DFT results

zinc indium sulfide [R3m] was studied in r2SCAN+rVV10, where its phonon mean-free-path at a normalised accumulated thermal conductivity of 0.5 at 300 K (Peierls–Boltzmann equation, r²SCAN) equals 31.9 nm, its isotopically pure average lattice thermal conductivity at 300 K (r2SCAN, BTE) equals 3.90 W m⁻¹ K⁻¹ and its four-phonon scattering fraction for heat-carrying modes at 300 K from the Boltzmann transport equation with r2SCAN equals 13.0 %.
ordered InSb0.5P0.5 [I-42d] was studied in phonons at Γ and the response to a field (r2SCAN+rVV10), where its low-frequency dielectric constant used as input to AMSET equals 15.1 and its effective phonon energy for polar optical scattering equals 32 meV.